Calculated properties

P at the grain boundary of a Σ5 (001) twist bicrystal of fcc Cu, substituting for Cu, 1.56 solute atoms per nm²; r²SCAN (remark: the solute changed the boundary's structure); shortest phosphorus-copper distance: 2.28 angstrom; Bader partial charge on the P solute: -0.58 e; segregation-induced normal expansion of the grain boundary, relative to the undecorated boundary: 0.02 angstrom
copper dialuminide (CuAl2) (I4/mcm, #140), bound P–vacancy pair, with the vacancy on the Cu site,, P next to 2 Cu and 8 Al; r²SCAN; shortest phosphorus-copper distance: 2.36 angstrom; shortest phosphorus-aluminum distance: 2.65 angstrom; P–vacancy distance (vacancy on the nearest ideal Cu site): 0.00 angstrom